With r²SCAN, we obtain for Mg2PdSn2 (C2/m, no. 12) a bare Drude plasma energy of 4.43 eV, an unscreened plasma energy (minimum over polarisation directions) of 3.40 eV, a lowest plasmon excitation energy of 13.50 eV, a solar absorptance at zero transmittance of 39 %, a luminous transmittance of a 10 nm thick film of 19 % and a hyperbolic bandwidth of 0.00 eV.
Calculations on LiPd6Be5 (Immm, no. 71) with r²SCAN yield a bare Drude plasma energy of 5.98 eV, an unscreened plasma energy (minimum over polarisation directions) of 5.71 eV, a lowest plasmon excitation energy of 15.96 eV, a plasmonic quality factor −ε1/ε2 at 633 nm of 0.39, a solar absorptance at zero transmittance of 35 % and a luminous transmittance of a 10 nm thick film of 30 %.
Calculations on Y3Zn2Ga (P4/mmm) with r²SCAN yield a bare Drude plasma energy of 3.80 eV, an unscreened plasma energy (minimum over polarisation directions) of 3.62 eV, a lowest plasmon excitation energy of 13.16 eV, a solar absorptance at zero transmittance of 46 %, a luminous transmittance of a 10 nm thick film of 23 % and a hyperbolic bandwidth of 0.00 eV.
Calculations on PdAu6Zn5 (Cmmm, no. 65) with r²SCAN yield a bare Drude plasma energy of 7.21 eV, an unscreened plasma energy (minimum over polarisation directions) of 6.99 eV, a plasmonic quality factor −ε1/ε2 at 633 nm of 1.3, a solar absorptance at zero transmittance of 22 %, a luminous transmittance of a 10 nm thick film of 35 % and a hyperbolic bandwidth of 0.00 eV.
Calculations on Ni8GeP2 (Immm) with r²SCAN yield a bare Drude plasma energy of 3.30 eV, an unscreened plasma energy (minimum over polarisation directions) of 2.80 eV, a lowest plasmon excitation energy of 20.14 eV, a plasmonic quality factor −ε1/ε2 at 633 nm of 0.38, a solar absorptance at zero transmittance of 39 % and a luminous transmittance of a 10 nm thick film of 29 %.
Calculations on Pt2ZrAl (P63/mmc, no. 194) with r²SCAN yield a bare Drude plasma energy of 4.22 eV, an unscreened plasma energy (minimum over polarisation directions) of 3.14 eV, a lowest plasmon excitation energy of 14.01 eV, a solar absorptance at zero transmittance of 52 %, a luminous transmittance of a 10 nm thick film of 33 % and a hyperbolic bandwidth of 0.12 eV.
Calculations on La2Rh4InSn3 (P-4m2, no. 115) with r²SCAN yield a bare Drude plasma energy of 3.75 eV, an unscreened plasma energy (minimum over polarisation directions) of 2.54 eV, a lowest plasmon excitation energy of 12.81 eV, a solar absorptance at zero transmittance of 43 %, a luminous transmittance of a 10 nm thick film of 30 % and a hyperbolic bandwidth of 0.00 eV.
Calculations on MgPd6Au8 (R-3, no. 148) with r²SCAN yield a bare Drude plasma energy of 4.37 eV, an unscreened plasma energy (minimum over polarisation directions) of 4.08 eV, a plasmonic quality factor −ε1/ε2 at 633 nm of 0.20, a solar absorptance at zero transmittance of 38 %, a luminous transmittance of a 10 nm thick film of 24 % and a hyperbolic bandwidth of 0.00 eV.
With r²SCAN, we obtain for CaLa (P-3m1, no. 164) a bare Drude plasma energy of 2.41 eV, an unscreened plasma energy (minimum over polarisation directions) of 2.16 eV, a lowest plasmon excitation energy of 8.37 eV, a plasmonic quality factor −ε1/ε2 at 633 nm of 0.46, a solar absorptance at zero transmittance of 38 % and a luminous transmittance of a 10 nm thick film of 31 %.
With r²SCAN, we obtain for TmP (Fm-3m, no. 225) a bare Drude plasma energy of 2.05 eV, a lowest plasmon excitation energy of 17.15 eV, a solar absorptance at zero transmittance of 63 %, a luminous transmittance of a 10 nm thick film of 41 % and an average interband contribution to Im(ε) in the 800–2500 nm range of 5.9.
Calculations on Mg3AuZn2 (P4/mmm, no. 123) with r²SCAN yield a bare Drude plasma energy of 8.03 eV, an unscreened plasma energy (minimum over polarisation directions) of 7.47 eV, a lowest plasmon excitation energy of 10.77 eV, a plasmonic quality factor −ε1/ε2 at 633 nm of 2.4, a solar absorptance at zero transmittance of 13 % and a luminous transmittance of a 10 nm thick film of 21 %.
With r²SCAN, we obtain for YRh2Zn10 (Fmmm, no. 69) a bare Drude plasma energy of 5.12 eV, an unscreened plasma energy (minimum over polarisation directions) of 4.82 eV, a lowest plasmon excitation energy of 12.77 eV, a plasmonic quality factor −ε1/ε2 at 633 nm of 0.66, a solar absorptance at zero transmittance of 29 % and a luminous transmittance of a 10 nm thick film of 27 %.
Calculations on Mg5Pd2 (Ibam, no. 72) with r²SCAN yield a bare Drude plasma energy of 6.29 eV, an unscreened plasma energy (minimum over polarisation directions) of 5.70 eV, a lowest plasmon excitation energy of 10.17 eV, a plasmonic quality factor −ε1/ε2 at 633 nm of 2.4, a solar absorptance at zero transmittance of 17 % and a luminous transmittance of a 10 nm thick film of 38 %.
Calculations on Sr2NiCu3 (Fmmm) with r²SCAN yield a bare Drude plasma energy of 4.08 eV, an unscreened plasma energy (minimum over polarisation directions) of 3.67 eV, a lowest plasmon excitation energy of 7.12 eV, a plasmonic quality factor −ε1/ε2 at 633 nm of 0.17, a solar absorptance at zero transmittance of 44 % and a luminous transmittance of a 10 nm thick film of 32 %.
Calculations on ZrTi4In3 (P4/mmm, no. 123) with r²SCAN yield a bare Drude plasma energy of 2.22 eV, an unscreened plasma energy (minimum over polarisation directions) of 1.34 eV, a lowest plasmon excitation energy of 14.20 eV, a solar absorptance at zero transmittance of 43 %, a luminous transmittance of a 10 nm thick film of 26 % and a hyperbolic bandwidth of 0.00 eV.
With r²SCAN, we obtain for LaAlGe2 (Cmcm, no. 63) a bare Drude plasma energy of 5.33 eV, an unscreened plasma energy (minimum over polarisation directions) of 2.72 eV, a lowest plasmon excitation energy of 13.92 eV, a plasmonic quality factor −ε1/ε2 at 633 nm of 0.00, a solar absorptance at zero transmittance of 38 % and a luminous transmittance of a 10 nm thick film of 20 %.